Simulation summary

## amorphous HfO2 bearing 6.7 OH groups per square nanometer, surface Hf atom (bonded to 6 O, and to S of the adsorbate; 3.3 Å below the adsorbate-free surface's top heavy atom) beside intact adsorbed BuSH, coverage 0.84 per nm²
r2SCAN ΔSCF on r2SCAN+rVV10 geometries results
remark: its lab check passed, but had no case like this; one small patch, and a learned potential made the glass; less sure for a transition metal in a compound
XPS chemical shift of Hf 4f7/2 from the substrate component: 0.20 eV
Hf 4f7/2 BE shift from the substrate line (initial-state part only): 0.17 eV
final-state (screening) contribution to the Hf 4f7/2 binding energy shift from the substrate line: 0.03 eV